Calculated properties

monoclinic ZrO2, point defect Sc_{Zr}, charge 0, spin 1/2, about C1 symmetry, nucleus: Zr with 7 O at 2.05 to 2.26 Å, 2.26 Å from the atom with the most spin
functional: PBEsol on HSE06 geometries
remark: a lower, rearranged state exists; the isotropic part is numerically unsure by about 3 MHz; the isotropic part lacks core polarization
isotropic hyperfine parameter a for zirconium-91: 6.33 MHz